Calculated properties

According to GGA-PBEsol, Au3AgCu2 (space group P4/mmm, tetragonal) has a cell volume per atom of 15.1 Å3/atom. At the PET-MAD-S 1.6 (machine-learned potential) level, In2Ga3P2As3 (space group Imm2, orthorhombic) (+2% isotropic strain within the (001) plane) shows a cell volume per atom of 24.4 Å3/atom. According to SevenNet-0 (machine-learned potential), NdNiSi3 (space group I4mm, tetragonal) has a Hill shear modulus of 31.69 GPa, a VRH Young's modulus of 86.78 GPa, an elastic stiffness coefficient c11 of 151.4 GPa, an elastic stiffness coefficient c12 of 89.96 GPa, an elastic stiffness coefficient c13 of 89.09 GPa and an elastic stiffness coefficient c33 of 156.2 GPa. According to GGA-PBEsol, Sn4S3Se (space group I4/mmm, tetragonal) has a formation energy per atom of -0.45 eV/atom. At the HSE level, CuCd2GaSe4 (space group I-4) (-1.2% biaxial strain in the (110) plane) shows a cell parameter along the c axis of 11.52 Å, a D_calc of 5.592 g/cm3, an average nearest-neighbor distance ⟨dNN⟩ of 2.478 Å, a minimum distance from Ga to its nearest neighbors of 2.418 Å, a longest Ga bond length in the first coordination shell of 2.426 Å and an out-of-plane strain ε⊥ for the (110) orientation of 1.040 %. At the DSH level, Mg2CuGaSe4 (space group I-42m, tetragonal) (cell parameters taken from Mg2CuGaS4) shows a calculated band gap Eg of 3.48 eV. At the SG4 level, LaPt5Al2 (space group I4/mmm, tetragonal) shows a formation energy per atom of -0.96 eV/atom. At the r²SCAN level, GeSiC2 (space group R3m) (at 20 GPa) shows a lattice parameter a of 3.060 Å, a cell parameter along the c axis of 15.70 Å, a D_calc of 4.880 g/cm3, an average nearest-neighbor distance ⟨dNN⟩ of 1.728 Å, a minimum distance from Ge to its nearest neighbors of 1.915 Å and a longest Ge bond length in the first coordination shell of 1.915 Å. At the r2SCAN+D4 level, CdMg4S4Se (space group I-4m2, tetragonal) (-4.5% isotropic strain within the (110) plane) shows a lowest optical-branch frequency at the BZ center (negative for an imaginary mode) of 50.54 cm^-1, a one-third of the trace of the high-frequency dielectric tensor of 4.216 and a directionally averaged long-wavelength refractive index of 2.053. According to MACE-MPA-0 (machine-learned potential), MgRh3B (space group Pm-3m) has a Hill shear modulus of 81.73 GPa, a VRH Young's modulus of 211.3 GPa, an elastic stiffness coefficient c11 of 320.6 GPa, an elastic stiffness coefficient c12 of 94.78 GPa, an elastic stiffness coefficient c44 of 65.67 GPa and a νH of 0.293. At the PET-MAD-S 1.6 (machine-learned potential) level, Ti2PtPdGa2 (space group P-6m2, hexagonal) (P = 12 GPa) shows a cell volume per atom of 14.1 Å3/atom. According to rVV10, PtSn2S3Se3 (space group P3m1, trigonal) has a lowest optical-branch frequency at the BZ center (negative for an imaginary mode) of 24.63 cm^-1. According to mBEEF, ZrSi2 (space group Cmcm) has an electronic density of states near the Fermi level (within about 0.2 eV) of 0.216 states/eV per atom. At the r²SCAN level, Mo2Ir (space group I4/mmm, tetragonal) shows a phonon-limited in-plane resistivity ρab at room temperature of 9.926 μΩ-cm, an e-ph resistivity at room temperature (I ∥ c) of 16.66 μΩ-cm, an electron-phonon coupling constant λ of 0.416 and an average distance an electron travels between collisions at room temperature of 9.325 nm. According to GGA-PBEsol, HfZr3Ru4Sb4 (space group P-43m) has a formation energy per atom of -0.55 eV/atom. According to GFN1-xTB (tight binding), B5N2P2As (space group I-4m2, tetragonal) (P = 2.5 GPa) has a cell volume per atom of 9.6 Å3/atom. Experimentally, SiC (phase not stated) has a shear modulus of 169 GPa (296 K, listed among synthetic fibers), a Young's modulus of 450 GPa (ceramic, 298 K), a Poisson's ratio of 0.19 (bulk value), a Knoop hardness of 2400 kgf/mm² (polycrystal, approximate), a longitudinal speed of sound of 12200 m/s (ceramic, density 3.1 g/cm3, acoustic microscopy pulse echo) and a transverse speed of sound of 7220 m/s (ceramic, sintered plate, average of nine points, ultrasonic pulse-echo). At the PET-OMAD-S (machine-learned potential) level, silicon carbide (space group Pnnm, orthorhombic) shows a Hill shear modulus of 152.3 GPa, a VRH Young's modulus of 362.8 GPa, a νH of 0.191, a Vickers hardness predicted by an empirical model of 23.00 GPa, a longitudinal sound speed in the polycrystalline material of 11.36 km/s and a shear sound speed (polycrystalline) of 7.024 km/s. At the r2SCAN+D3(BJ)-ATM level, Cd5S3SeTe (space group R3m, rhombohedral) (remark: doubtful: the gap is so narrow that the bands may be inverted) shows a me* of 0.11 m₀. At the DFT-LDA level, Sc2TeSe (space group P-6m2) (+4.5% uniaxial strain along [0001]) shows an electronic density of states near the Fermi level (within about 0.2 eV) of 0.847 states/eV per atom, a Fermi velocity averaged over the Fermi surface of 2.973 10⁵ m/s and a uniaxial normal stress (compression negative) of 3.288 GPa. At the mBEEF level, ScTaIr2 (space group Cmmm) shows a formation energy per atom of -0.74 eV/atom. According to r²SCAN, SrHN (space group I4mm, tetragonal) has a me* of 0.32 m₀. According to GGA-PBEsol, Cd2HgZnTe4 (space group P-4m2, tetragonal) has an elastic stiffness coefficient c13 of 37.04 GPa, an elastic stiffness coefficient c33 of 56.54 GPa, an elastic stiffness coefficient c44 of 21.62 GPa, a νH of 0.338, a longitudinal sound speed in the polycrystalline material of 3.183 km/s and a shear sound speed (polycrystalline) of 1.575 km/s. According to GGA-PBEsol, Be2Hg2ZnS5 (space group I-4m2, tetragonal) (-3.6% axial strain along [110] at fixed cross-section) (remark: without LO-TO splitting) has a highest Γ-point phonon frequency of 587 cm^-1. At the OFR2 level, CdSbO2Cl (space group P21/m) shows a cell volume per atom of 17.9 Å3/atom.